CaMnFeThO6 (space group P21) was studied in r2SCAN, where its net magnetization equals 0.00 μB per atom.
Within r2SCAN, Li7V5S12 (space group P-1) is found to have a net magnetization of 0.33 μB per atom.
Sc2Te2Se (space group R-3m) was studied in r2SCAN+rVV10, where its net magnetization equals 0.00 μB per atom.
Within r2SCAN, Mo4B (space group Pmmn) is found to have a net magnetization of 0.00 μB per atom.
Within r2SCAN, Ru8Si7As (space group Pm-3m) is found to have a net magnetization of 0.00 μB per atom.
Mn2Nb9S6 (space group P-62m) was studied in r2SCAN+rVV10, where its net magnetization equals 0.00 μB per atom.
Within r2SCAN, TiFeSb (space group F-43m) is found to have a net magnetization of 0.33 μB per atom.
V2MoO6 (space group P4_2/mnm) was studied in r2SCANh, where its net magnetization equals 0.00 μB per atom.
Within r2SCAN+rVV10, NbF4 (space group C2/m) is found to have a net magnetization of 0.00 μB per atom.
Within r2SCAN+rVV10, CaAgBi (space group Pnma) is found to have a net magnetization of 0.00 μB per atom.
Ag2Fe2ZrO5 (space group P63/mmc) was studied in r2SCAN+U (remark: the magnetic order is undecided), where its net magnetization equals 0.00 μB per atom.
Ca3CSe (space group P-3m1) was studied in r2SCAN (remark: the magnetic order is undecided), where its net magnetization equals 0.03 μB per atom.